DFT results

With r2SCAN+rVV10 with HSE06 band edges, we obtain for a cubic CdSe(111)A/rhombohedral GeSb2Te4(0001) heterostructure a valence offset (film less substrate) of -0.45 eV.
Calculations on Fm-3m NdSe(100) on P-3m1 CaCd2P2(10-11) with r2SCAN+rVV10 with HSE06 band edges (remark: this method failed a lab check: a barrier's change between two metals on one substrate; 4f levels left out) yield an electron barrier of 0.17 eV and a hole barrier of 1.45 eV.